Calculated properties

rhombohedral Sc3Ni8Cu (space group R3m) by r2SCAN meta-GGA => unscreened plasma energy of free electrons 3.31 eV, lowest plasmon 10.07 eV, plasmonic quality −ε1/ε2 at 633 nm 0.51, sunlight absorbed by an opaque piece 36 %, daylight through a 10 nm film 24 %, width of hyperbolic range 0.00 eV
tetragonal RbEu4F10 (space group I4/mmm) by r2SCAN meta-GGA => magnetisation 1.25 T, spin polarisation at Fermi level 100 %
KCaF3 (space group Pm-3m) by r2SCAN meta-GGA => distance to the next valence band 0.00 eV
orthorhombic Hf2Ni3Si4 (space group Cmce) by r2SCAN meta-GGA => plasma frequency 3.15 eV, rms Fermi velocity 3.87 ×10⁵ m/s, resistivity times mean free path 20.4 ×10⁻¹⁶ Ω m², lowest plasma frequency 2.27 eV, highest plasma frequency 3.71 eV, resistivity times mean free path along best axis 14.5 ×10⁻¹⁶ Ω m²
Heusler Pd2HfAl by r2SCAN meta-GGA => nearest neighbours (Pd–Al) 2.77 Å, nearest neighbours (Pd–Hf) 2.77 Å
orthorhombic ZnGa3Al4 (space group Imm2) by r2SCAN meta-GGA => unscreened plasma energy of free electrons 8.58 eV, least unscreened plasma energy over polarisations 8.03 eV, lowest plasmon 14.45 eV, plasmonic quality −ε1/ε2 at 633 nm 1.9, sunlight absorbed by an opaque piece 12 %, daylight through a 10 nm film 8 %
orthorhombic ScMn6Ga6 (space group Imm2) by r2SCAN meta-GGA (remark: metallic, and in good metals electrons carry most of the heat) => bulk over shear modulus 1.33, longitudinal sound speed 5.07 km/s, transverse sound speed 3.11 km/s, mean sound speed 3.43 km/s, Debye temperature 412 K, minimum lattice thermal conductivity 1.0 W/(m K)
CdIBr2 (space group P-1) by r2SCAN+rVV10 shifted to the HSE06 gap => refractive index at 589 nm (at 28° from a) 1.92, refractive index at 589 nm (at 13° from c) 1.94, refractive index at 589 nm (at 23° from b) 2.29